When phosphorus substituting for selenium (PSe) in ordered GeSe$_{0.75}$S$_{0.25}$ in P$\bar{1}$, No. 2 (an ordered alloy, on the 2i site with 3 Ge neighbours at a mean 2.56 Å) is calculated with r2SCAN+rVV10, the nearest-neighbor P-Ge distance (charge state -1) is 2.43 Å and the P displacement from the ideal lattice site, charge state -1 is 0.08 Å.